{"compound": "gas-phase ligand exchange CoCp2 + AlCl3 → CoCpCl + AlCpCl2", "method": "collision-limit rate theory on ωB97M-V//ωB97X-D3(BJ)", "remark": "not checked against measurements; no saddle was found, and the real rate may be far lower; needs a change of spin, so may be far slower", "log10 of an upper bound on the reaction probability per collision (100 °C, quartet path, high-pressure limit)": -4.1, "log10 of an upper bound on the reaction probability per collision (200 °C, quartet path, high-pressure limit)": -2.8, "log10 of an upper bound on the reaction probability per collision (300 °C, quartet path, high-pressure limit)": -2.0, "log10 of an upper bound on the reaction probability per collision (400 °C, quartet path, high-pressure limit)": -1.4}
{"compound": "gas-phase ligand-exchange reaction ScCl3 + BH3 → ScHCl2 + BH2Cl", "method": "collision-limit rate theory on ωB97M-V//ωB97X-D3(BJ)", "remark": "not checked against measurements; no saddle was found, and the real rate may be far lower", "log10 of an upper limit on the reaction probability per collision at 100 °C in the high-pressure limit": -15.0, "log10 of an upper limit on the reaction probability per collision at 200 °C in the high-pressure limit": -11.5, "log10 of an upper limit on the reaction probability per collision at 300 °C in the high-pressure limit": -9.3, "log10 of an upper limit on the reaction probability per collision at 400 °C in the high-pressure limit": -7.7}
{"compound": "gas-phase reaction HfF4 + N2H4 → Hf(NH2NH)F3 + HF", "method": "collision-limit rate theory on ωB97M-V//ωB97X-D3(BJ)", "remark": "this method missed its lab check on rates; no saddle was found, and the real rate may be far lower; a second search found a slower path, over a saddle", "log10 of an upper limit on the reaction probability per collision at 100 °C in the high-pressure limit": -8.5, "log10 of an upper limit on the reaction probability per collision at 200 °C in the high-pressure limit": -6.8, "log10 of an upper limit on the reaction probability per collision at 300 °C in the high-pressure limit": -5.6, "log10 of an upper limit on the reaction probability per collision at 400 °C in the high-pressure limit": -4.8}
{"compound": "the gas-phase ligand exchange NbF5 + TiCl4 → NbClF4 + TiCl3F", "method": "collision-limit rate theory on ωB97M-V//ωB97X-D3(BJ)", "remark": "not checked against measurements; no saddle was found, and the real rate may be far lower; one step's saddle wasn't found in DFT", "log10 of an upper limit on the reaction probability per collision at 100 °C in the high-pressure limit": -0.1, "log10 of an upper limit on the reaction probability per collision at 200 °C in the high-pressure limit": -0.1, "log10 of an upper limit on the reaction probability per collision at 300 °C in the high-pressure limit": -0.1, "log10 of an upper limit on the reaction probability per collision at 400 °C in the high-pressure limit": -0.1}
{"compound": "the gas-phase ligand exchange TaI5 + BH3 → TaHI4 + BH2I", "method": "collision-limit rate theory on ωB97M-V//ωB97X-D3(BJ)", "remark": "not checked against measurements; no saddle was found, and the real rate may be far lower; one step's saddle wasn't found in DFT", "log10 of an upper limit on the reaction probability per collision at 100 °C in the high-pressure limit": -1.1, "log10 of an upper limit on the reaction probability per collision at 200 °C in the high-pressure limit": -0.7, "log10 of an upper limit on the reaction probability per collision at 300 °C in the high-pressure limit": -0.4, "log10 of an upper limit on the reaction probability per collision at 400 °C in the high-pressure limit": -0.3}
{"compound": "the gas-phase ligand exchange InCl3 + SiH3N(CH3)2 → In(N(CH3)2)Cl2 + SiH3Cl", "method": "collision-limit rate theory on ωB97M-V//ωB97X-D3(BJ)", "remark": "not checked against measurements; no saddle was found, and the real rate may be far lower; the pair may be trapped as a complex", "log10 of an upper limit on the reaction probability per collision at 100 °C in the high-pressure limit": -6.9, "log10 of an upper limit on the reaction probability per collision at 200 °C in the high-pressure limit": -5.6, "log10 of an upper limit on the reaction probability per collision at 300 °C in the high-pressure limit": -4.7, "log10 of an upper limit on the reaction probability per collision at 400 °C in the high-pressure limit": -4.1}
{"compound": "gas-phase reaction HfF4 + CH3OH → Hf(CH3O)F3 + HF", "method": "collision-limit rate theory on ωB97M-V//ωB97X-D3(BJ)", "remark": "this method missed its lab check on rates; no saddle was found, and the real rate may be far lower", "log10 of an upper limit on the reaction probability per collision at 100 °C in the high-pressure limit": -4.4, "log10 of an upper limit on the reaction probability per collision at 200 °C in the high-pressure limit": -3.6, "log10 of an upper limit on the reaction probability per collision at 300 °C in the high-pressure limit": -3.1, "log10 of an upper limit on the reaction probability per collision at 400 °C in the high-pressure limit": -2.7}
{"compound": "the gas-phase ligand exchange ScCp2Cl + BH3 → ScHCp2 + BH2Cl", "method": "collision-limit rate theory on ωB97M-V//ωB97X-D3(BJ)", "remark": "not checked against measurements; no saddle was found, and the real rate may be far lower", "log10 of an upper limit on the reaction probability per collision at 100 °C in the high-pressure limit": -15.6, "log10 of an upper limit on the reaction probability per collision at 200 °C in the high-pressure limit": -12.2, "log10 of an upper limit on the reaction probability per collision at 300 °C in the high-pressure limit": -10.0, "log10 of an upper limit on the reaction probability per collision at 400 °C in the high-pressure limit": -8.4}